## MnRb6Se4 in #186
r2SCAN+rVV10 results
heat of formation: -1.28 eV per atom

## Ga3AgBa2 in #69
r²SCAN results
heat of formation: -0.46 eV per atom

## La3Ge2Si4 in #12
r²SCAN results
heat of formation: -0.67 eV per atom

## Cs7Ca4(N3)15 in P-1
r²SCAN results
heat of formation: -0.20 eV per atom

## Ag5Au3S4 in P1
r²SCAN results
heat of formation: -0.11 eV per atom

## AlZn2Mg5Ca2 in #127
r²SCAN results
heat of formation: -0.09 eV per atom

## Zr6MgSc in #38
r²SCAN results
heat of formation: 0.04 eV per atom

## GaAgSiO4 in #82
r²SCAN results
heat of formation: -2.06 eV per atom

## TiZr3Sb4 in #146
r²SCAN results
heat of formation: -0.72 eV per atom

## In2Ca3Ge4 in #12
r²SCAN results
heat of formation: -0.50 eV per atom

## cubic Laves phase Al2Sr
r²SCAN results
heat of formation: -0.28 eV per atom

## C2H10O3S in #14
r2SCAN+rVV10 results
heat of formation: -0.58 eV per atom